Calculated properties

Crystal & Space group & Case & Theory & Relative change in volume ΔV/V$_0$ [%] \\
\hline
trigonal hafnium niobium aluminum carbide (Hf$_3$Nb$_3$Al$_2$C$_4$) & P3m1, trigonal & 2 GPa & r2SCAN meta-GGA & -1.046 \\
beta′-NbRu & - & 20 GPa & GGA-PBEsol & -6.577 \\
alpha-GaPO4 & P3121 & at 16 GPa & DFT-LDA & -21.31 \\
tetragonal barium bismuth niobium oxide (Ba$_2$BiNbO$_6$) & P4/mmm, tetragonal & 12 GPa & GGA-PBE & -8.226 \\
PbTiO2S & P4/mmm & at 5 GPa & GGA-PBEsol & -3.736 \\
hexagonal magnesium zinc selenide (MgZnSe$_2$) & P6$_3$mc, hexagonal & 4 GPa & DFT-LDA & -5.702 \\
tetragonal tantalum niobium carbide (TaNbC$_2$) & P4/mmm, tetragonal & 2.5 GPa & r2SCAN meta-GGA & -0.755 \\
RhCo4Ni & P3m1 & at 4 GPa & GGA-PBEsol & -1.602 \\
V2Ir3Cu3 & P-4m2 & at 5 GPa & GGA-PBEsol & -1.877 \\
hexagonal tungsten rhenium selenide (WReSe$_4$) & P$\bar{6}$m2, hexagonal & 3 GPa & PBE+D3(BJ) & -5.170 \\
hexagonal titanium molybdenum aluminum carbide (Ti$_2$MoAlC$_2$) & P6$_3$mc, hexagonal & 7.5 GPa & GGA-PBE & -3.728 \\
beta-Si$_3$N$_4$ & - & 10 GPa & GGA-PBEsol & -3.766 \\